First-principles data

## rutile SnO₂ STGB with boundary plane (401) and tilt axis [010]
r²SCAN results
remark: from thin grains and few k-points, so it can be tenths of an eV off; the two grains' band edges are offset, which narrows the gap; a lower structure may exist
highest occupied level vs. bulk VBM: 0.45 eV
lowest unoccupied level measured from the bulk CBM: 0.00 eV